Calculated properties

When gaseous SiCpH2 (name: (cyclopentadienyl)dihydridosilicon) is calculated with binary-encounter-Bethe (BEB) theory on G0W0 levels//ωB97X-D3(BJ) (remark: not checked against measurements), the electron collisional ionisation rate coefficient in a Maxwellian plasma with kT_e = 2 eV is 8e-16 m³/s, the electron collisional ionisation rate coefficient in a Maxwellian plasma with kT_e = 3 eV is 5.1e-15 m³/s, the electron collisional ionisation rate coefficient in a Maxwellian plasma with kT_e = 5 eV is 2.8e-14 m³/s and the electron collisional ionisation rate coefficient in a Maxwellian plasma with kT_e = 10 eV is 1.3e-13 m³/s. When gaseous WSF (name: fluorosulfidotungsten) is calculated with binary-encounter-Bethe (BEB) theory on G0W0 levels//ωB97X-D3(BJ) (remark: not checked against measurements), the electron collisional ionisation rate coefficient in a Maxwellian plasma with kT_e = 2 eV is 4.5e-16 m³/s, the electron collisional ionisation rate coefficient in a Maxwellian plasma with kT_e = 3 eV is 3.3e-15 m³/s, the electron collisional ionisation rate coefficient in a Maxwellian plasma with kT_e = 5 eV is 1.9e-14 m³/s and the electron collisional ionisation rate coefficient in a Maxwellian plasma with kT_e = 10 eV is 8.5e-14 m³/s. We ran binary-encounter-Bethe (BEB) theory on Hartree-Fock orbitals with an ωB97M-V threshold on gaseous Ni(Me-amd)2 (name: bis(N,N'-dimethylacetamidinato)nickel) (remark: not checked against measurements; its ionization threshold is unsure) and found that its electron collisional ionisation rate coefficient in a Maxwellian plasma with kT_e = 2 eV is 1.3e-15 m³/s, its electron collisional ionisation rate coefficient in a Maxwellian plasma with kT_e = 3 eV is 7.2e-15 m³/s, its electron collisional ionisation rate coefficient in a Maxwellian plasma with kT_e = 5 eV is 3.9e-14 m³/s and its electron collisional ionisation rate coefficient in a Maxwellian plasma with kT_e = 10 eV is 2e-13 m³/s. When gaseous Al(NH2)3 (name: triamidoaluminium) is calculated with binary-encounter-Bethe (BEB) theory on G0W0 levels//ωB97X-D3(BJ) (remark: not checked against measurements), the electron collisional ionisation rate coefficient in a Maxwellian plasma with kT_e = 2 eV is 4e-16 m³/s, the electron collisional ionisation rate coefficient in a Maxwellian plasma with kT_e = 3 eV is 2.9e-15 m³/s, the electron collisional ionisation rate coefficient in a Maxwellian plasma with kT_e = 5 eV is 1.7e-14 m³/s and the electron collisional ionisation rate coefficient in a Maxwellian plasma with kT_e = 10 eV is 8.4e-14 m³/s. We ran binary-encounter-Bethe (BEB) theory on G0W0 levels//ωB97X-D3(BJ) on gaseous V(NtBu)I3 (name: (tert-butylimido)triiodovanadium) (remark: not checked against measurements) and found that its electron collisional ionisation rate coefficient in a Maxwellian plasma with kT_e = 2 eV is 1.6e-15 m³/s, its electron collisional ionisation rate coefficient in a Maxwellian plasma with kT_e = 3 eV is 1.1e-14 m³/s, its electron collisional ionisation rate coefficient in a Maxwellian plasma with kT_e = 5 eV is 6.2e-14 m³/s and its electron collisional ionisation rate coefficient in a Maxwellian plasma with kT_e = 10 eV is 2.8e-13 m³/s. We ran binary-encounter-Bethe (BEB) theory on G0W0 levels//ωB97X-D3(BJ) on gaseous SiMe2Ph (name: dimethyl(phenyl)silicon) (remark: not checked against measurements) and found that its electron collisional ionisation rate coefficient in a Maxwellian plasma with kT_e = 2 eV is 1.2e-15 m³/s, its electron collisional ionisation rate coefficient in a Maxwellian plasma with kT_e = 3 eV is 7.2e-15 m³/s, its electron collisional ionisation rate coefficient in a Maxwellian plasma with kT_e = 5 eV is 4e-14 m³/s and its electron collisional ionisation rate coefficient in a Maxwellian plasma with kT_e = 10 eV is 1.9e-13 m³/s. We ran binary-encounter-Bethe (BEB) theory on G0W0 levels//ωB97X-D3(BJ) on gaseous SbOBr2 (name: dibromooxoantimony) (remark: not checked against measurements) and found that its electron collisional ionisation rate coefficient in a Maxwellian plasma with kT_e = 2 eV is 4e-16 m³/s, its electron collisional ionisation rate coefficient in a Maxwellian plasma with kT_e = 3 eV is 3.4e-15 m³/s, its electron collisional ionisation rate coefficient in a Maxwellian plasma with kT_e = 5 eV is 2.2e-14 m³/s and its electron collisional ionisation rate coefficient in a Maxwellian plasma with kT_e = 10 eV is 1.1e-13 m³/s. We ran binary-encounter-Bethe (BEB) theory on G0W0 levels//ωB97X-D3(BJ) on gaseous Ti(OiPr) (name: isopropoxotitanium) (remark: not checked against measurements; a ground state's spin is unsure) and found that its electron collisional ionisation rate coefficient in a Maxwellian plasma with kT_e = 2 eV is 1.7e-15 m³/s, its electron collisional ionisation rate coefficient in a Maxwellian plasma with kT_e = 3 eV is 7.7e-15 m³/s, its electron collisional ionisation rate coefficient in a Maxwellian plasma with kT_e = 5 eV is 3.3e-14 m³/s and its electron collisional ionisation rate coefficient in a Maxwellian plasma with kT_e = 10 eV is 1.3e-13 m³/s.